formula, space group, case, method, calculated smallest valence-to-conduction band gap at the same k-point [eV]
BaLi2S2, P-3m1, -, HSE06@PBE, 4.052
WMo3S6Se2, Cm, at 4 GPa, GFN1-xTB (tight binding), 1.510